Calculations on the reaction O-H* + MoF6 → O-MoF5* + HF at a full inhibitor layer of (dimethylamino)trimethylsilane (bound by SiMe3(NMe2) + H* → SiC3H9* + C2H7N; 2.8 per nm²), less one molecule per cell, on amorphous SiO2 with 4.1 OH per nm² (1.45 nm² cell, gas at 10 Pa) with transition-state theory on HSE06-D3(BJ)//r²SCAN+rVV10 (remark: not checked against measurements; one patch of a glass that a learned potential made; the slab has a lower form; with estimated vibrations) yield a log10 of the net rate per site in s⁻¹ at 250 °C, ignoring competing reactions of -7.0, a log10 of the net rate per site in s⁻¹ at 400 °C, ignoring competing reactions of -5.5 and a log10 of the net rate per site in s⁻¹ at 550 °C, ignoring competing reactions of -4.5.